Y2MnPt3Ga4 (P-4m2), neutral Ga vacancy (site 1 of 3), 30-atom cell | r2SCAN meta-GGA | density of states N(E) averaged over approximately EF ± 0.4 eV 0.510 states/eV per atom | spin polarization near the Fermi level -3.66 % | total magnetic moment per cell 9.298 μ_B | largest local magnetic moment (spin contribution) 3.606 μ_B
strontium calcium ruthenium oxide Sr2CaRuO6 (Fm-3m) | LDA (VWN) (remark: not the ground state) | density of states N(E) averaged over approximately EF ± 0.4 eV 0.509 states/eV per atom | spin polarization near the Fermi level 18.50 % | largest local magnetic moment (spin contribution) 0.625 μ_B
Y3Sc2 (R-3m), (11-20) surface, 5.1 Å film | HSE06 hybrid DFT | workfunction 3.14 eV
calcium cobalt platinum silicide Ca2CoPt3Si4 (P-4m2) | r2SCAN meta-GGA | cell length a 4.111 Å | unit cell dimension c 9.959 Å